DFT results

formula, case, theory, remark, result
Au3In deposited on 4H-SiC(000-1), -, r2SCAN with HSE06 band edges, this method failed its lab check, electron barrier 2.22 eV; hole barrier 0.91 eV
orthorhombic HfGe2(010)/rhombohedral AgScO2(0001) interface, -, r2SCAN+rVV10 with HSE06 band edges, this method failed a lab check: a barrier's change between two metals on one substrate, electron barrier 2.25 eV; hole barrier 1.27 eV
Pd(111)/Al2SiO5(101), -, r2SCAN+rVV10, -, spacing 1.81 Å
cubic Ge(100)/cubic ZnTe(100) junction, -, r2SCAN+rVV10, -, work of separation 0.97 J/m²; shortest distance across 2.37 Å; interface dipole 0.47 eV
largely disordered CaCd on amorphous HfO2 with 7 O/nm² between them, -, r2SCAN with HSE06 band edges, a learned potential made the glass; doubtful, hole barrier 4.177 eV
"La5Si3 deposited on Si(100), with segregated H", -, DFT-r2SCAN, -, interface energy -0.02 J/m²
TiSi2 on c-BN(001), -, r2SCAN with HSE06 band edges, this method failed its lab check, electron barrier 2.93 eV; hole barrier 2.85 eV
Ni(111)/LiTaO3(10−10), -, r2SCAN+rVV10, this method failed a lab check: a work of adhesion's change between two substrates, work of separation 1.36 J/m²; work of adhesion (at most twice the metal's surface energy) 1.36 J/m²; contact angle 117 degrees
"Hf2Si deposited on Si(100), with segregated S", -, r2SCAN with HSE06 band edges, this method failed its lab check, electron barrier 0.31 eV; hole barrier 0.81 eV
F-43m CdSe(110) on F-43m AlSb(110), -, r2SCAN+rVV10, -, work of separation 1.28 J/m²; shortest distance across 2.44 Å; interface dipole -0.01 eV
two-layer As2O3, -, r2SCAN+rVV10, this method failed a lab check: normal stiffness, normal stiffness 62.5 GPa/nm
NbAl3 on 4H-SiC(000-1), -, r2SCAN with HSE06 band edges, this method failed its lab check, electron barrier 2.17 eV; hole barrier 0.97 eV
"Ni as an interstitial at the interface of SiO2 on Si(001), rough model", 1.69×10¹⁴ per cm², DFT-r2SCAN, an idealized interface; this method failed its lab check, segregation energy (from the interior of Si) -0.15 eV; potential step from the dopant (rise of SiO2's bands against Si's) 0.01 eV
cubic BaF2(111)/hexagonal WC(10-11) junction, -, r2SCAN+rVV10, an idealized interface; this method failed its lab check, inverse interface capacitance with relaxed ions -0.6 m²/F; added equivalent oxide thickness with relaxed ions -0.2 Å
"C49-TiSi2 deposited on Si(100), with segregated Zn", -, DFT-r2SCAN, -, interface energy 1.58 J/m²
tetragonal In2S3(001)/tetragonal InGaP2(001) [zincblende (100)] junction, -, r2SCAN+rVV10, -, work of separation 1.53 J/m²; shortest distance across 2.45 Å; interface dipole 1.51 eV
Ta deposited on N-terminated diamond(110), -, DFT-r2SCAN, -, interface energy 4.61 J/m²
NbAu2 deposited on diamond(111), -, DFT-r2SCAN, -, interface energy 3.70 J/m²
"largely disordered AlSc gate electrode on a-HfO2, with 2 interfacial O atoms per nm²", -, DFT-r2SCAN, a learned potential made the glass; this method failed its lab check, effective work function 3.535 eV
Ni(111)/Sb2O3(100), -, r2SCAN+rVV10 with HSE06 band edges, -, electron barrier 1.33 eV
"interfacial nitrogen impurity on silicon lattice sites, MoSi2(110) on Si(111)", impurity sheet density 1.95×10¹⁴ cm⁻², DFT-HSE06, another sort of site lies lower; the contact is strongly strained; an idealized interface; the same calculation in r2SCAN failed its lab check, "energy relative to the main interface site (in place of Si, in the first atomic layer of MoSi2) 0.00 eV; energy relative to the main interface site (as an interstitial, in the interface) -0.71 eV; energy relative to the main interface site (in place of Si, in the interior of MoSi2) 3.71 eV"
cubic TiW(110) [bcc (110)]/cubic KMgH3(110) junction, -, r2SCAN+rVV10, this method failed a lab check: work of separation, work of separation 1.81 J/m²
Pt on GaAs(110), -, DFT-r2SCAN, -, interface energy -0.86 J/m²
tetragonal Gd2BiO2(101)/rhombohedral TeO3(11-20) interface, -, r2SCAN+rVV10 with HSE06 band edges, this method failed a lab check: a barrier's change between two metals on one substrate; 4f levels left out, electron barrier -0.21 eV; hole barrier 3.35 eV
Fddd TiGe2(111) on Pmn21 Cu2MgSiS4(010), -, r2SCAN+rVV10, -, shortest distance across 2.34 Å; interface dipole -0.36 eV
C2/m Ga2O3(100) on F-43m GaN(110), -, r2SCAN+rVV10, -, work of separation 1.81 J/m²; shortest distance across 1.84 Å; interface dipole -0.17 eV
amorphous SiO2/largely crystalline HfO2 with an oxide layer of 75% Li and 25% Ga, -, r2SCAN with HSE06's opening, a learned potential made the glass, computed slab gap 4.951 eV
RhGa deposited on α-Ga2O3(0001), -, DFT-r2SCAN, -, interface energy 1.58 J/m²
Fm-3m Al(111) on Pna21 MgSiN2(100), -, r2SCAN+rVV10, this method failed a lab check: work of separation, work of separation 1.81 J/m²
ZrCr2 deposited on GaN(0001), -, r2SCAN with HSE06 band edges, this method failed its lab check, electron barrier 0.48 eV; hole barrier 2.67 eV
cubic ScPt3(100)/tetragonal TiAlN2(001) [rock salt (100)] junction, -, r2SCAN+rVV10, -, work of separation 3.76 J/m²; shortest distance across 2.43 Å; contact potential 2.69 eV
rhombohedral Bi(01-12)/orthorhombic SnWO4(110) interface, -, r2SCAN+rVV10 with HSE06 band edges, this method failed a lab check: a barrier's change between two metals on one substrate, electron barrier 0.15 eV; hole barrier 1.63 eV